tetragonal Cd4ZnS4Te in I-4m2 / Stillinger-Weber (force field) / compression modulus 63 GPa
monoclinic Ca3Bi3As2PS3 in Cm / HSE06 / compression modulus 54 GPa
YScAuAg in F-43m / PBEsol / compression modulus 94 GPa
trigonal InAl3As3Sb in P3m1 / PET-OMat-S (machine-learned potential) / compression modulus 55 GPa
hexagonal YPdSn in P-62m / PBEsol / compression modulus 106 GPa
orthorhombic HfTaW2Si2 in Fmm2 / PBEsol / compression modulus 232 GPa
hexagonal SrAl2As2 in P63/mmc / MACE-MPA-0 (machine-learned potential) / compression modulus 61 GPa
triclinic Ca2MoN3 in P-1 / PBEsol / compression modulus 98 GPa